Simulation summary

According to r2SCAN, Ni on Ga's site in zinc-blende GaSb (space group F-43m) (net spin 2 μB at charge -1 and 1 μB at charge -2) (remark: one charge would lose its carrier to a band; from an extrapolated curve; such barriers missed their lab check, and real ones can be far lower) has a classical electron-capture energy barrier from the crossing of the configuration-coordinate curves, initial charge -1 of 0.14 eV and a classical hole capture barrier at charge -2 from the configuration coordinate diagram of 0.67 eV.
At the PBEsol on r2SCAN geometries level, Ca diffusion by exchange with a vacancy in orthorhombic ZrSi2 (space group Cmcm) (on Si's site, paired with a Si vacancy, axes c < a < b) (remark: the same calculation in r2SCAN missed its lab check) shows an activation energy of diffusion at a fixed vacancy concentration of 0.71 eV.
According to harmonic transition-state theory on rev-vdW-DF2, the reaction TiCpCl3* → Ti(cyclo[CCHCHCHCH])Cl3* + H* on Si-terminated C54-TiSi2(111) precovered with 3.7 N(CH3)2 per nm² (in-plane cell area 1.36 nm²) (remark: this method missed its lab check on clean surfaces' barriers; the layer rearranges into a higher form than its reference, and a lower one may exist; may be too fast, as any rise to the separated fragments isn't counted) has a base-10 logarithm of the forward reaction rate constant in s⁻¹ at 200 °C of -8.0, a base-10 logarithm of the forward reaction rate constant in s⁻¹ at 300 °C of -4.5, a base-10 logarithm of the forward reaction rate constant in s⁻¹ at 400 °C of -2.1 and a log10 of the unblocked reaction probability per gas-surface encounter at 300 °C (no blocking by the layer) of -16.0.
According to RPBE//r2SCAN+rVV10, the etch step (*Si)2(*SiH)Si(NH2) + HCl(g) → (*Si)2(*SiH)SiCl + NH3(g) (HCl replacing NH2) on Si(100)-(2×1), with one NH2 and one H on each dimer, and every NH2 on the same side of the row (1.18 nm² cell) (remark: not checked against measurements; a proton is already shared or passed in the adsorbed state) has an energy change on adsorption of the intact reactant (negative if bound) of -0.34 eV.
According to harmonic transition-state theory on RPBE//rev-vdW-DF2, the elementary step Ru(C2H5)Cp(CO)2* → Ru(C2H4)Cp(CO)2* + H* on the Ru(10-15) surface precovered with 8.9 CO species per nm² (in-plane cell area 1.69 nm²) (remark: any barrier to entering the layer is left out; may be too fast, as any rise to the separated fragments isn't counted) has a log10 of the unblocked reaction probability per gas-surface encounter at 300 °C (no blocking by the layer) of -37.2.
At the HSE06+D3(BJ) level, an S vacancy with added 2 H near the interface of amorphous HfO2 on monolayer WS2 (1.5 Å into the monolayer WS2 from interface 1) (remark: one site in one model; the passivant doesn't stay bonded at the defect; its depth differs with its charge) shows a total spin magnetisation in charge state +1 of 1 μ_B and a largest atomic Hirshfeld spin population, on W, charge state +1 of 0.49 μ_B.
According to r2SCAN-D4/SMD//B3LYP-D4, the aqueous cleavage of the Si-C bond of SiF3-CH2SiH3 (a cluster model of SiC or SiCO) by HF with H3O⁺ (1 M pre-complexed etchant, +3 explicit H2O, associative route) (remark: this method missed its lab check) has a Gibbs free energy of the reactant complex relative to the separated reactants at 25 °C of 29.3 kJ/mol, a G_rel of the Si–F bond-forming, H-transfer transition state TS1 (25 °C, zero at separated reactants) of 48.3 kJ/mol, a Gibbs free energy of the intermediate (adduct) relative to the separated reactants at 25 °C of 36.8 kJ/mol, a Gibbs free energy of TS2 (Si–C bond cleavage with H transfer) relative to the separated reactants at 25 °C of 139.3 kJ/mol and a free energy of the product complex with respect to the isolated reactants at 25 °C of -39.1 kJ/mol.
According to PBEsol on rescaled r2SCAN geometries, the V_Al–F complex in hexagonal Ti2AlN (space group P6_3/mmc) (F adjacent to 3 Ti) (remark: not checked against measurements) has a binding energy of interstitial fluorine to the vacancy excluding ZPE (positive for attraction) of 1.94 eV and a F–vacancy binding energy (relative to interstitial F, positive for attraction, with r2SCAN ZPE correction) of 1.92 eV.
At the r2SCAN level, an O atom (bonded to 4 In; to 5 In without the defect; 3.68 Å from the defect) at an O vacancy holding one H (charge -1; as H on metal; the missing O was bonded to 3 In and 1 Ga; nearest metals Ga at 1.9 Å, In at 2.4 Å, In at 2.6 Å, In at 2.7 Å and In at 3.1 Å) in amorphous In-Ga oxide (In:Ga = 1:1) (remark: not checked against measurements; a learned potential made the glass; it may ionize in a larger cell; metals trap two of the electrons, and in HSE06 such forms are almost never as stable as charge +1; includes a lasting rearrangement of the glass; without the cell's charged background, about 0.2 eV higher per unit of positive charge; with the core hole its sign may differ) shows an initial-state O 1s core-level binding energy shift relative to the O average in the defect-free film of 0.24 eV and a ΔEB(O 1s, initial state) with respect to the same site in the defect-free cell of 0.04 eV.
According to r2SCAN, an O atom (bonded to 2 In and 1 Zn; 3.36 Å from the defect) at an O vacancy (charge 0; the missing O was bonded to 2 In and 2 Zn; nearest metals In at 1.6 Å, Zn at 1.8 Å, In at 2.3 Å, Zn at 2.5 Å and Zn at 3.4 Å) in amorphous phase of In-Ga-Zn-O with 2:1:3 cation stoichiometry (remark: such values missed their lab check; a learned potential made the glass) has an electric quadrupole coupling constant C_Q of the O-17 nucleus of 4.97 MHz and a η (EFG) of 0.56.
At the rev-vdW-DF2 level, a 4-atom Zn cluster on bare GaN(10-10) (unreacted with the surface) (remark: the same calculation in r2SCAN+rVV10 missed its lab check) shows an E(heaped or upright) − E(flat-lying) of 0.59 eV.
According to r2SCAN with a full core hole, an O atom (neighbours Ga at 1.97 Å (which has 5 O), In at 2.13 Å (7 O), In at 2.17 Å (5 O), Zn at 2.40 Å (5 O)) in amorphous phase of In-Ga-Zn-O with 2:1:2 cation stoichiometry (pristine, quenched model 5, 1 eV broadening, energies calibrated against the measured ZnO peak) (remark: not checked against measurements; a learned potential made the glass) has an O K-edge absorption intensity at the top of peak 1 of 2 (as a cross section) of 1.04 Mb and an absolute height of the 2nd of 2 peaks in the oxygen K-edge absorption spectrum of 1.11 Mb.
At the LAK on r2SCAN geometries level, an O atom (bonded to 1 Ga and 3 Zn; 3.59 Å from the defect) at an O vacancy (charge 0; the missing O was bonded to 2 Ga and 1 Zn; nearest metals Ga at 1.7 Å, Zn at 1.9 Å, Ga at 2.9 Å, Ga at 3.0 Å and Ga at 3.6 Å) in a-Ga-Zn-O (cation ratio Ga:Zn = 1:1) (remark: such values missed their lab check; a learned potential made the glass; includes a lasting rearrangement of the glass) shows an electric quadrupole coupling constant C_Q of the O-17 nucleus of -3.55 MHz.
According to r2SCAN, tungsten substituting for silicon at the (211) twin boundary in C11b MoSi2 (substituted for Si where the boundary is most open, one solute atom per 0.85 nm² of grain boundary) (remark: not checked against measurements) has a segregation energy relative to a substitutional site in bulk MoSi2 (negative = favorable segregation) of -2.92 eV.
At the HSE06 level, N on O's site next to a vacancy of O in cubic Y2O3 (space group Ia-3) (charge 0, spin 1/2, about C1 symmetry, nucleus: Y with 5 O at 2.22 to 2.30 Å, with the most spin) shows a Voronoi spin population of the atom of 0.236 electrons, a s contribution to the site's PAW-sphere spin magnetisation of 0.014 electrons, an integrated p spin density inside the atomic PAW sphere of 0.044 electrons, a d-orbital spin population in the atom's PAW sphere of 0.045 electrons and a f-projected spin magnetization within the atom's PAW sphere of 0.003 electrons.
According to r2SCAN+rVV10, MoO2Cl2 at the mono-H-terminated Ge(110) surface, one H per topmost Ge (associative (non-dissociative) adsorption at 0.74 nm⁻²) has a deformation energy of the surface of 0.01 eV, an adsorbate preparation energy of 0.01 eV, an E_int between the deformed adsorbate and surface of -0.39 eV, a dispersion component of the adsorption energy from the nonlocal correlation functional of -0.25 eV, a ΔE_ZPE on adsorption of 0.01 eV and a maximum harmonic frequency of the adsorbate of 1028 cm⁻¹.
According to r2SCAN, Zr diffusion by exchange with a vacancy in cubic RuTi (space group Pm-3m) (starting from Zr_Ru + V_Ru, lowest-energy pair with Zr moved to the Ti site) (remark: a structure wasn't relaxed in its final electronic state) has a QB(Zr, TS) from Bader charge analysis of 1.27 e, a Zr magnetic moment at the saddle point of 0.1 μ_B, a relaxation volume ΔV_rel at the transition state of 11.7 Å^3, a shortest Zr-Ru interatomic distance at the saddle point of 2.46 Å and a shortest Zr-Ti interatomic distance at the saddle point of 2.72 Å.
According to r2SCAN, fluorine trapped by the vanadium vacancy in trigonal V2N (space group P-31m) (F coordinated by 3 V and 1 N, vacancy formation energy included, F from HF releasing H2, removed V referenced to elemental V) (remark: not checked against measurements) has a heat of solution without zero-point correction of 2.93 eV and a solution energy E_sol including zero-point energy of 2.87 eV.
At the LAK on r2SCAN geometries level, a Zn atom (bonded to 4 O at 1.95 to 2.05 Å) in amorphous Ga-Zn oxide (Ga:Zn = 1:5) (defect-free, quenched sample 6) (remark: such values missed their lab check; a learned potential made the glass) shows a ⁶⁷Zn quadrupolar coupling constant C_Q of -18.7 MHz.
At the RPBE ΔSCF on r2SCAN+rVV10 geometries level, a C atom (in C2H5; bonded to 2 H and C, and to 2 Cu of the surface) of the adsorbed product of the step ZnEt* → Zn* + Et* (earlier: ZnEt2 dissociates at its bond to Et) on bare Cu(111) (coverage 1.14 per nm²) (remark: not checked against measurements; the product may have lower forms) shows a C 1s core-level shift vs. C bonded to 3 H and C in gaseous DEZ (adsorbate-free surface work function added) of -2.14 eV.
At the PBEsol level, the SnS-type SnSe monolayer (at -4% biaxial strain, in a form that is relaxed from a start with the two planes slid opposite ways, and the metals close together between the chalcogens, on the polar form's lattice) (remark: not checked against measurements; the gap closes, so it's sensitive to the k-mesh; it has no polar well) shows an E − E_polar of 274.90 meV per 4-atom cell.
According to r2SCAN+rVV10, the RhAl(110)/w-AlN(0001)/RhAl(110) heterostructure under short-circuit boundary conditions (8 cation planes thick, CsCl-type RhAl strained to fit the film, abrupt single-domain model, polarized from bottom to top, with one N vacancy in the outermost layer at the top interface, one per 83 Å², neutral cell, planes counted from the interface that the polarization points away from) (remark: not checked against measurements; the electrode is strained by up to 6.4%) has an average Bader charge of the cations in cation plane 7 of 2.33 e and an average Bader charge of the cations in cation plane 8 of 2.12 e.
According to PBEsol on HSE06 geometries, Zn on the Hf site in HfZrO4 (space group Pc) (polar orthorhombic phase, Hf and Zr in alternate (001) planes, charge -1, spin 1/2, about C1 symmetry, nucleus: Zr with 7 O at 2.01 to 2.28 Å, 2.28 Å from the atom with the most spin) (remark: this charge is never the stable one) has a quadrupole interaction constant eQV_zz/h for zirconium-91 of -31.1 MHz and a Voronoi spin population of the atom of -0.009 electrons.
At the r2SCAN level, N in an interstitial position in cubic C (space group Fd-3m) (charge -1, C2v symmetry, atom: the defect's N, with 3 C as neighbours) shows a largest principal self-force constant with all other atoms frozen of 100.7 eV/Å², a middle eigenvalue of the on-site force-constant matrix with all other atoms held fixed of 74.0 eV/Å² and a lowest eigenvalue of the single-atom Hessian (all other atoms frozen) of 12.1 eV/Å².
According to HSE06, Ta on the Al site in α-Al2O3 (space group R-3c) (q = 0, S = 1, approximate C3 symmetry) has a total spin population on the Al atoms of 0.07 electrons, a total spin population on the O atoms of 0.52 electrons and a total spin population on the Ta atoms of 1.41 electrons.
According to HSE06 ΔSCF, a Si atom (bonded to 3 O at 1.63 to 1.64 Å and 1 Si at 2.32 Å; bonded to the added O; 0.3 Å into the Si from the interface) at a regular Si-Si bond with added O (charge 0; 1.5 Å into the Si from the interface) in a stack of atomistic model 3 of SiO2 on the (001) surface of silicon (remark: atoms' shifts narrowly missed their lab check; one small model of the interface; the frozen core made Si's shifts 12% too large in test molecules) has a Si 2p binding energy shift with respect to the average in the interior of defect-free silicon of 2.65 eV.
According to r2SCAN on HSE06 geometries, Si on C's site next to interstitial F in 4H-SiC (space group P63mc) (4H polytype, charge 0, spin 1/2, on the hexagonal site of C, about Cs symmetry, nucleus: Si with 3 C at 1.84 to 1.86 Å and 1 Si at 2.24 Å, 2.24 Å from the atom with the most spin) (remark: this charge is never the stable one) has a Voronoi spin population of the atom of 0.208 electrons.
According to ωB97M-V/SMD//B3LYP-D4, the third transition state of the Ge-Si bond rupture mechanism in the wet etching of SiGe by aqueous HF2⁻ (cluster model Ge(OH)F2-SiH3) (3 further explicit waters, etchant at 1 mol/L, associative path; at this point: Ge-Si breaks and H transfer) has a Wiberg bond index of the Ge–Si bond to the leaving group of 0.18, an IAO net charge q(Ge) of the central atom of 1.82 e and an IAO partial charge of the leaving silicon atom of -0.01 e.
At the r2SCAN+rVV10 level, the reaction Si-CH3 + H2S → Si-SH + CH4 of one molecule with one Si-CH3 bond in amorphous SiC:H with a hydrogen content of 42 at.% (simulation cell Si40C44H60) (a single representative Si–C bond, 1.86 Å, whose attacked Si has 4 C nearest neighbours and whose leaving C has 3 H and 1 Si at angles of 107°, 113° and 114° to it, with the molecule next to the bond prior to reaction) (remark: the glass is a bond-switching model) shows a distance between the attacked Si and the leaving C of 1.86 Å, a distance between the attacked Si and the S of the molecule of 4.78 Å, a distance between the S of the molecule and the transferred H of 1.35 Å and a C(leaving)–H(transferred) distance of 3.46 Å.
According to transition-state theory with Eckart tunneling on PBE0-D3(BJ)//ωB97X-D3(BJ) (ωB97X-V for some structures), the gas-phase silylation reaction MoOF4 + SiHCl3 → MoO(SiCl3)F3 + HF (remark: not checked against measurements) has a log10(k∞/cm³ molecule⁻¹ s⁻¹) at 100 °C of -40.0, a log10(k∞/cm³ molecule⁻¹ s⁻¹) at 200 °C of -34.7, a log10(k∞/cm³ molecule⁻¹ s⁻¹) at 300 °C of -31.2 and a log10(k∞/cm³ molecule⁻¹ s⁻¹) at 400 °C of -28.7.
According to PBEsol, diffusion of the pair of substitutional Cl and a vacancy on Al sites in bulk CsCl-type NiAl (remark: not checked against measurements) has a migration energy barrier of 1.92 eV.
According to HSE06, Re on Si's site in alpha-quartz SiO2 (space group P3221) (charge +2, spin 1/2, about C2 symmetry, nucleus: Si with 4 O at 1.58 to 1.72 Å, 3.27 Å from the atom with the most spin, mean of 2 alike) has a Voronoi spin population of the atom of 0.004 electrons, a s contribution to the site's PAW-sphere spin magnetisation of 0.001 electrons, an integrated p spin density inside the atomic PAW sphere of 0.003 electrons and a d-orbital spin population in the atom's PAW sphere of 0.001 electrons.